Computed values

| Compound | Space group | Functional | Result |
|---|---|---|---|
| Sr2MnNbO6 | I4/mmm | r²SCAN+U | electron effective mass m$_n$* (density of states) 2.2 m_0; electron effective density of states (Nc) at 300 K 8.2e+19 cm⁻³; spacing of the two lowest conduction bands in the spin channel of the CBM 0.82 eV; effective mass of a hole (m*$_h$) 0.72 m_0; hole DOS mass m$_{dh}$ 1.6 m_0; effective DOS N$_v$ (T = 300 K) 5.3e+19 cm⁻³ |
| Lu$_4$Zr$_3$O$_{12}$ | #1 | r2SCAN | electron effective mass m$_n$* (density of states) 4.9 m_0; electron effective density of states (Nc) at 300 K 2.7e+20 cm⁻³; energy separation between the two lowest conduction bands 0.12 eV; effective mass of a hole (m*$_h$) 10 m_0; hole DOS mass m$_{dh}$ 14 m_0; effective DOS N$_v$ (T = 300 K) 1.3e+21 cm⁻³ |